DFT results

We ran r2SCAN+rVV10 on a free-standing (100) slab of polar orthorhombic (Pca21) ZrO₂ with 8 cation layers (top and bottom surfaces each with 2 adsorbed H₂O per 26 Å² cell, polar direction c) (remark: not checked against measurements) and found that its bulk-normalized polar displacement at the slab center (component along the bulk polarization) is 97 %, its in-plane polar displacement of cations relative to anions at the film centre (magnitude) is 0.282 Å and its magnitude of the out-of-plane cation–anion polar displacement at the film center is 0.000 Å.
When a free-standing (111) slab of polar orthorhombic (Pca21) HfO₂ with 2 cation layers (bare slab, polar direction along c) is calculated with r2SCAN+rVV10 (remark: not checked against measurements), the bulk-normalized polar displacement at the slab center (component along the bulk polarization) is 64 %, the in-plane polar displacement of cations relative to anions at the film centre (magnitude) is 0.208 Å and the u_cation − u_anion at the slab center, projected on the normal pointing to the positive face is 0.026 Å.
We ran r2SCAN+rVV10 on a free-standing (010) slab of polar orthorhombic (Pca21) Hf₀.₅Zr₀.₅O₂ with 6 cation layers (spontaneous polarization along c, Hf/Zr/Hf/Zr plane sequence, top and bottom surfaces each with 1 NH₃ added per 27 Å²) (remark: not checked against measurements) and found that its bulk-normalized polar displacement at the slab center (component along the bulk polarization) is 110 %, its in-plane polar displacement of cations relative to anions at the film centre (magnitude) is 0.317 Å and its magnitude of the out-of-plane cation–anion polar displacement at the film center is 0.000 Å.